Simulation summary

crystal; symmetry; case; theory; remark; result
Si2O3S; P21; -; r2SCAN+rVV10; -; "density 2.39 g/cm³; energy above competing phases 82 meV/atom; cohesive energy 5.94 eV/atom"
AlMgCuTe3; Cc; -; r2SCAN+rVV10; -; formation energy -0.58 eV per atom
Al3In2Sc2MnO12; P-6m2; -; r2SCAN; -; net magnetic moment 0.00 μB per atom
AlNiBO4; Pnma; -; r2SCAN+U; -; volume 8.6 Å³ per atom
Cd4Pb2SrBaO8; I4/mmm; -; r2SCAN; -; "density 8.01 g/cm³; energy above competing phases 195 meV/atom; cohesive energy 3.77 eV/atom; states at Fermi level 0.06 per eV per atom"
WRe4OsC3; P63mc; -; r2SCAN; -; bulk modulus 417 GPa
Cr2Ti5C7; P-1; (12-1)-oriented surface; r2SCAN; -; work function 4.31 eV
ZrSc2PtO6; Cmmm; -; r2SCAN; -; volume 12.0 Å³ per atom
Al3MnCa2; P4332; -; r2SCAN; -; volume 21.1 Å³ per atom
InErCs2Br6; P21/c; -; HSEsol; 4f moments left out; net magnetic moment 0.00 μB per atom
Hg2AuRh3Y2; Pmmm; (010)-oriented surface; r2SCAN+rVV10; -; surface energy 1.65 J/m²
Nb5ZrC5; C2/m; (010)-oriented surface; r2SCAN; -; surface energy 1.77 J/m²
Al2CaO4; P63; -; diffusion Monte Carlo on cohesion (with LDA's fixed nodes, against r2SCAN); -; correction by diffusion Monte Carlo to the cohesive energy -0.04 eV per atom
Mn2Y2O5; Cm; -; r2SCAN+U; -; formation energy -2.93 eV per atom
MoRuAu2O6; P21/m; -; r2SCAN+U; -; "largest atomic moment 1.14 μB; magnetisation 0.00 T; lead of parallel spins over the best other order -42 meV per magnetic atom"
Ru2Co2YLa; P-4m2; (110)-oriented surface; PBEsol; -; surface energy 1.71 J/m²
AuPrSbAs; P4/nmm; -; r2SCAN; -; "shear modulus 37 GPa; Young's modulus 96 GPa"
Mn2MgN2; C2/m; (201)-oriented surface; r2SCAN; -; work function 3.58 eV
In2RuMoSe6; R-3m; -; r2SCAN+rVV10; the magnetic order is undecided; "largest atomic moment 1.87 μB; magnetisation 0.10 T; size of the spin polarisation at Fermi level 65 %; lead of parallel spins over the best other order 0.0 meV per magnetic atom"
YIF8; P21; -; r2SCAN+rVV10; -; net magnetic moment 0.00 μB per atom
Zn2HfMg; P3; -; r2SCAN; the magnetic order is undecided; "largest atomic moment 0.64 μB; magnetisation 0.14 T; size of the spin polarisation at Fermi level 2 %; lead of parallel spins over the best other order 0.0 meV per magnetic atom"
Nb2LiB6; P6/mmm; -; r2SCAN; -; "shear modulus 226 GPa; Young's modulus 518 GPa"
KCsTe; P63; -; SCAN; -; density 3.65 g/cm³
Al2RuSi; Pna21; -; r2SCAN; -; formation energy -0.44 eV per atom
TlGaSe2; C2/c; -; r2SCAN+rVV10; the crystal is unstable; energy given off on taking up O2 4.81 eV per molecule
Ga7Fe21O40; P-1; -; r2SCAN+U; -; volume 11.0 Å³ per atom
Cu3SnO5; P63/mmc; -; r2SCAN+rVV10; -; "density 6.27 g/cm³; energy above competing phases 302 meV/atom; cohesive energy 4.23 eV/atom; states at Fermi level 0.31 per eV per atom"
MgGe2Se5; I4/mmm; -; r2SCAN+rVV10; -; volume 21.5 Å³ per atom
CuLa4P4O; Cm; -; r2SCAN+rVV10; -; volume 23.4 Å³ per atom
Rh2CoLiF12; R-3; -; r2SCAN+U+rVV10; -; formation energy -1.99 eV per atom
Ti4O3N2; Pmmn; -; r2SCAN; -; "density 4.90 g/cm³; energy above competing phases 19 meV/atom; cohesive energy 6.70 eV/atom; states at Fermi level 0.40 per eV per atom"
NiHg2CuO4; P2/c; -; HSE06; -; calculated least direct gap 1.82 eV